Simulation summary

| Formula | Symmetry | System | Functional | Result | experiment |
|---|---|---|---|---|---|
| hexagonal tantalum niobium vanadium nitride (Ta$_{2}$NbV$_{3}$N$_{6}$) | P$\bar{6}$, hexagonal | +2% biaxial strain in the (0001) plane | r2SCAN meta-GGA | unit-cell parameter a 5.170 Å; lattice constant c 5.614 Å; D$_{calc}$ 8.840 g/cm^3; avg. NN distance r$_{NN}$ 2.008 Å; shortest Ta nearest-neighbour distance 2.148 Å; longest center-to-vertex distance in the Ta coordination polyhedron 2.150 Å | - |
| orthorhombic barium strontium ruthenium oxide (BaSr$_{2}$Ru$_{3}$O$_{9}$) | Cmmm, orthorhombic | -4.5% biaxial strain in the (100) plane | DFT (PBE) | unit-cell parameter a 5.873 Å; cell parameter along the b axis 16.14 Å; lattice constant c 3.823 Å; D$_{calc}$ 6.962 g/cm^3; avg. NN distance r$_{NN}$ 2.094 Å; shortest Sr nearest-neighbour distance 2.631 Å | - |
| monoclinic SnGeSi$_{6}$ | Pm, monoclinic | - | DFT (PBEsol) | unit-cell parameter a 6.844 Å; cell parameter along the b axis 3.959 Å; lattice constant c 6.857 Å; D$_{calc}$ 3.411 g/cm^3; avg. NN distance r$_{NN}$ 2.382 Å; angle between the a and c axes of the conventional cell 109.5 ° | - |
| layered perovskite TiSr$_{2}$O$_{4}$ | - | at 2 GPa | r2SCAN meta-GGA | unit-cell parameter a 3.876 Å; lattice constant c 12.55 Å; D$_{calc}$ 5.055 g/cm^3; avg. NN distance r$_{NN}$ 2.102 Å; shortest O nearest-neighbour distance 1.938 Å; longest center-to-vertex distance in the O coordination polyhedron 1.988 Å | TiSr2O4 (I4/mmm) at ambient pressure: density 4.7 g/cm³; TiSr2O4 (K2MgF4 type, I4/mmm) at ambient pressure: a = 3.884, c = 12.6 Å |
| rhombohedral SbFeO$_{3}$ | R3m, rhombohedral | -0.75% uniaxial strain along [0001] | r2SCAN meta-GGA | unit-cell parameter a 5.638 Å; lattice constant c 7.067 Å; D$_{calc}$ 5.777 g/cm^3; avg. NN distance r$_{NN}$ 1.940 Å; shortest Fe nearest-neighbour distance 1.918 Å; longest center-to-vertex distance in the Fe coordination polyhedron 1.918 Å | - |
| Si2CGe | P-4m2 | - | DFT (PBE) | unit-cell parameter a 3.457 Å; lattice constant c 5.153 Å; D$_{calc}$ 3.796 g/cm^3; avg. NN distance r$_{NN}$ 2.083 Å; shortest Si nearest-neighbour distance 1.998 Å; longest center-to-vertex distance in the Si coordination polyhedron 1.998 Å | - |
| hexagonal indium gallium telluride (InGaTe$_{3}$) | P6$_{3}$/mmc, hexagonal | - | DFT (PBEsol) | unit-cell parameter a 4.535 Å; lattice constant c 17.67 Å; D$_{calc}$ 5.987 g/cm^3; avg. NN distance r$_{NN}$ 2.805 Å | - |
| Cu2CdSnO4 | P-3m1 | at 15 GPa | DFT (PBEsol) | unit-cell parameter a 3.196 Å; lattice constant c 11.51 Å; D$_{calc}$ 6.884 g/cm^3; avg. NN distance r$_{NN}$ 1.853 Å; shortest Cu nearest-neighbour distance 1.720 Å; longest center-to-vertex distance in the Cu coordination polyhedron 1.820 Å | - |
| rhombohedral GaInNAs | R3m, rhombohedral | at 4 GPa | DFT (PBE) | unit-cell parameter a 3.754 Å; lattice constant c 18.50 Å; D$_{calc}$ 6.032 g/cm^3; avg. NN distance r$_{NN}$ 2.132 Å; shortest As nearest-neighbour distance 2.380 Å; longest center-to-vertex distance in the As coordination polyhedron 2.621 Å | - |
| tetragonal zirconium titanium oxide (ZrTiO$_{4}$) | P$\bar{4}$m2, tetragonal | at 5 GPa | DFT (PBEsol) | unit-cell parameter a 3.461 Å; lattice constant c 5.076 Å; D$_{calc}$ 5.546 g/cm^3; avg. NN distance r$_{NN}$ 1.982 Å; shortest O nearest-neighbour distance 1.953 Å; longest center-to-vertex distance in the O coordination polyhedron 2.012 Å | ZrTiO4 (orthorhombic, Pbcn) at ambient pressure: density 5.15 g/cm³ (theoretical density from unit cell) |
| orthorhombic palladium niobium sulfide (Pd$_{3}$Nb$_{2}$S$_{8}$) | Pbam, orthorhombic | - | DFT (PBE) | unit-cell parameter a 10.79 Å; cell parameter along the b axis 14.91 Å; lattice constant c 3.482 Å; D$_{calc}$ 4.515 g/cm^3; avg. NN distance r$_{NN}$ 2.372 Å; shortest Pd nearest-neighbour distance 2.345 Å | - |
| rhombohedral HfTi$_{3}$CN$_{3}$ | R3m, rhombohedral | +2% biaxial strain in the (0001) plane | DFT (PBE) | unit-cell parameter a 3.148 Å; lattice constant c 29.68 Å; D$_{calc}$ 7.356 g/cm^3; avg. NN distance r$_{NN}$ 2.183 Å; shortest C nearest-neighbour distance 2.185 Å; longest center-to-vertex distance in the C coordination polyhedron 2.253 Å | - |